Calculated properties

tetragonal YNiRhGa₂ (space group I-4m2) by DFT-r2SCAN → interband ε2 (0.5 eV) 50, interband ε2 (0.75 eV) 45, interband ε2 (1 eV) 34, interband ε2 (1.25 eV) 24, interband ε2 (1.5 eV) 20, interband ε2 (2 eV) 15
MgZn6Ga2 (space group Immm) by DFT-r2SCAN → interband ε2 (0.5 eV) 167, interband ε2 (0.75 eV) 122, interband ε2 (1 eV) 89, interband ε2 (1.25 eV) 67, interband ε2 (1.5 eV) 45, interband ε2 (2 eV) 22
tetragonal Zr₂NbAl (space group P4/mmm) by DFT-r2SCAN → interband ε2 (0.5 eV) 53, interband ε2 (0.75 eV) 37, interband ε2 (1 eV) 28, interband ε2 (1.25 eV) 24, interband ε2 (1.5 eV) 23, interband ε2 (2 eV) 20
La4YAs5 (space group I4/m) by r2SCAN+rVV10 → interband ε2 (3 eV) 8.8, interband ε2 (5 eV) 7.9
hexagonal TbGa₂ (space group P6/mmm) by DFT-r2SCAN → interband ε2 (3 eV) 14, interband ε2 (5 eV) 10
cubic Sc₃ZnN (space group Pm-3m) by DFT-r2SCAN → interband ε2 (3 eV) 9.0, interband ε2 (5 eV) 7.7
monoclinic Y₆SnSi₂Te₃ (space group C2/m) by r2SCAN+rVV10 → interband ε2 (3 eV) 9.1, interband ε2 (5 eV) 9.7
rhombohedral KPuN₂ (space group R-3m) by DFT-r2SCAN → interband ε2 (3 eV) 6.6, interband ε2 (5 eV) 4.6
SrPdBi (space group P63/mmc) by r2SCAN+rVV10 → interband ε2 (3 eV) 4.7, interband ε2 (5 eV) 5.2
Y2Pt9Ge (space group P4/mmm) by DFT-r2SCAN → interband ε2 (0.5 eV) 48, interband ε2 (0.75 eV) 43, interband ε2 (1 eV) 30, interband ε2 (1.25 eV) 26, interband ε2 (1.5 eV) 26, interband ε2 (2 eV) 27
tetragonal La₄Ga₂N (space group I4/mmm) by DFT-r2SCAN → interband ε2 (0.5 eV) 15, interband ε2 (0.75 eV) 35, interband ε2 (1 eV) 31, interband ε2 (1.25 eV) 26, interband ε2 (1.5 eV) 25, interband ε2 (2 eV) 15
hexagonal DyRh₃B₂ (space group P6/mmm) by DFT-r2SCAN → interband ε2 (3 eV) 13, interband ε2 (5 eV) 8.2
tetragonal LaNiAs₂ (space group I-4m2) by DFT-r2SCAN → interband ε2 (3 eV) 9.9, interband ε2 (5 eV) 8.9
Ti6MnRu5 (space group Immm) by DFT-r2SCAN → interband ε2 (0.5 eV) 17, interband ε2 (0.75 eV) 11, interband ε2 (1 eV) 6.1, interband ε2 (1.25 eV) 11, interband ε2 (1.5 eV) 22, interband ε2 (2 eV) 39
hexagonal Sr₅In₅Sn (space group P-6m2) by DFT-r2SCAN → interband ε2 (3 eV) 10, interband ε2 (5 eV) 4.8
tetragonal Zr₄CoPd (space group P4/mcc) by DFT-r2SCAN → interband ε2 (0.5 eV) 116, interband ε2 (0.75 eV) 73, interband ε2 (1 eV) 48, interband ε2 (1.25 eV) 45, interband ε2 (1.5 eV) 34, interband ε2 (2 eV) 21